First-principles data

| Formula | Symmetry | Case | Functional | Remark | Result |
|---|---|---|---|---|---|
| tetragonal zirconium trialuminide | I4/mmm, tetragonal | site-exchange disorder, D023 structure, long-range order parameter 0.74, where 1 is ordered and 0 random, atoms at rest, averaged over directions | r2SCAN + Kubo-Greenwood on PBEsol geometries | not checked against measurements | ρ_res 149 uOhm cm |
| amorphous In-Ga-Zn oxide (In:Ga:Zn = 5:1:6) | - | Ga atom (neighbours O at 1.84, 1.85, 1.86 and 1.87 Å; nearest metal Zn at 2.96 Å; 4.48 Å from the defect) at an O vacancy holding two H (charge +1; as one H on metal and a hydroxyl; the missing O was bonded to 2 In and 1 Ga; nearest metals Ga at 1.9 Å, In at 2.4 Å, In at 2.5 Å, Zn at 3.2 Å and Zn at 3.7 Å) | HSE06 on r2SCAN geometries | not checked against measurements; a learned potential made the glass; this method's Ga and In couplings were 30 to 70% too small in two measured radicals; the isotropic part lacks core polarization; this form is never the stable one in HSE06 | isotropic ⁶⁹Ga hyperfine interaction A_iso 73.4 MHz; ⁶⁹Ga principal HFCC (smallest in magnitude) 69.8 MHz; principal value of A(⁶⁹Ga) with the second-largest magnitude 70.2 MHz; principal ⁶⁹Ga HFCC (largest in magnitude) 80.1 MHz |
| gas-phase reaction Ir(iPr-amd)(C2H4)2 + NH3 → Ir(NH2)(C2H4)2 + HiPr-amd | - | iPr-amd: N,N'-diisopropylacetamidinato | PBE0-D3(BJ) | not checked against measurements; the saddle lies below the separated products; the barrier from the reactants' complex may be much higher | one-step barrier height in enthalpy at 298 K with respect to the free reactants -3.4 kJ/mol; ΔS‡ (298 K, 1 bar), one step, relative to separated reactants -167 J/(mol K) |
| adsorbate-free TiN(100) | - | ordered monolayer of the carboxylic acid C13H10O2 (R-COOH → RCOO* + ½ H2, R = biphenyl-4-yl), 3.74 molecules per nm², 1 per cell | optB88-vdW on rev-vdW-DF2 geometries | not checked against measurements | monolayer formation energy per molecule from the uncoated substrate and the vapor (negative values favorable) -3.27 eV |